First-principles data

We ran HSE06 on interstitial Zr in monoclinic ZrO2 (P21/c) (charge +1, spin 1/2, about C1 symmetry, nucleus: Zr with 7 O at 2.05 to 2.28 Å, 5.32 Å from the atom with the most spin) (remark: not checked against measurements) and found that its CQ(⁹¹Zr) is -27.5 MHz and its ηQ is 0.25.